First-principles data

Hf2Ti2Te3S3Se2 (P1) was studied in LDA (remark: doubtful: it includes the strain energy of another functional's geometry), where its energy of mixing from HfTiS3Se and HfTiTe3Se in the Cm structure equals 9.104 meV/atom.
Within PBEsol, an orthorhombic Pt3Si(100) slab (8.3 Å film) is found to have a density of states within about 0.2 eV of the Fermi level of 0.512 states/eV per atom.
A neutral Pt-site vacancy in intermetallic Zr6PtIn (Pm-3) (32-atom cell, from the pure elements) was studied in OFR2 (remark: doubtful: it includes the strain energy of another functional's geometry), where its formation energy equals 4.7 eV.
A sheet of GeRhTe3 (R-3) (1 layer) was studied in HSE06+D3, where its calculated smallest direct gap equals 1.573 eV.
The (010) surface of Ag5Cu4 (Fmmm) (8.1 Å film) was studied in optB88-vdW, where its calculated band gap equals 0.0 eV.
Within LDA, Zn2AlInN2O2 (Pc) is found to have a formation energy of -1.3 eV per atom.
A neutral Hf-site vacancy (site 1 of 2) in ScHf4N5 (scandium hafnium nitride) (R-3m) (30-atom cell) was studied in MS1, where its density of states within about 0.4 eV of the Fermi level equals 0.222 states/eV per atom.
Within SCAN, a neutral Li interstitial in KNaTeBr6 (P312) (27-atom cell) is found to have a net spin moment of the cell of 1 μB and a largest spin moment on one atom of 0.114 μB.
A neutral N-site vacancy in Ti6N (titanium nitride) (P-31m) (28-atom cell) was studied in LDA, where its density of states within about 0.4 eV of the Fermi level equals 1.061 states/eV per atom.
Within r²SCAN, the (110) surface of MnRuCoSi (manganese ruthenium cobalt silicide) (F-43m) (8.1 Å film) is found to have a work function of 4.6 eV.
Within r²SCAN, La2Cu4P3 (lanthanum copper phosphide) (I-4m2) is found to have a density of states within about 0.4 eV of the Fermi level of 0.446 states/eV per atom.
Within PBEsol, a neutral Te-on-Zn antisite in CdZn3S3Te (R3m) (32-atom cell, from the pure elements) is found to have a formation energy of 3.1 eV.